With HSE06, we obtain for Ta3AlC2 [P63/mmc] (remark: not checked against measurements; this method found a gap on its coarse mesh, which may be false) a product ρλ of resistivity and mean free path (constant mean free path, along a) of 80.1 ×10⁻¹⁶ Ω m², a product ρλ of resistivity and mean free path (constant mean free path, along c) of 106 ×10⁻¹⁶ Ω m² and a product ρλ of resistivity and mean free path (constant mean free path, averaged over directions) of 87.1 ×10⁻¹⁶ Ω m².

Calculations on cubic Laves phase ZrNi2 (r²SCAN geometry) with r²SCAN (remark: the lattice has imaginary phonons at 295 K in one or more functionals) yield a product ρλ of resistivity and mean free path (constant mean free path) of 10.7 ×10⁻¹⁶ Ω m².